## MnMo17N36 in Cm, No. 8
r2SCAN results
modulus of rigidity: 211 GPa
modulus of elasticity: 525 GPa

## Sc2MgN in R-3m, (0001) surface
r2SCAN results
surface formation energy: 1.18 J/m^2

## Ga24ZrGe5O48 in P2/m
r²SCANh results
computed E_gap: 4.12 eV

## La2Zn2O5 in C2/c, No. 15, (111) surface plane
r2SCAN results
surface formation energy: 0.95 J/m^2

## zircon ScVO4, ruthenium at the vanadium position
the study of a defect in HSE06 (in r²SCAN's lattice) results
HSE06 donor ionization energy: 1.86 eV
HSE06 acceptor ionisation energy of the defect, measured from the top of the valence band: 3.16 eV
depth of the deepest CTL from the closest band edge (HSE06 hybrid functional): 1.86 eV

## ZrPt6Sn in P4/mmm, No. 123, (113) surface plane
r²SCAN+rVV10 results
work function Φ: 4.98 eV

## Fe5GaAl4 in P4/mmm, No. 123
r2SCAN results
modulus of rigidity: 80 GPa
modulus of elasticity: 203 GPa

## Zn2SnGeN4 in Pmn21, No. 31
an optimally tuned hybrid (PBE-based) results
tuned SR EXX fraction: 20.6 %
Wannier spread Ω of the orbital used for tuning: 1.53 Å²